Calculated properties

We ran r²SCAN on cubic Co21Hf2B6 (Fm-3m) and found that its volume is 10.1 Å³/atom.

We ran r²SCAN on Nb2VMn5B2 (P4/mbm) and found that its volume is 11.8 Å³/atom.

We ran r²SCAN on orthorhombic Ir2RhZr3 (Immm) and found that its volume is 18.3 Å³/atom.

When rhombohedral Ga3Co2Fe3 (R3m) is calculated with r²SCAN, the volume is 12.1 Å³/atom.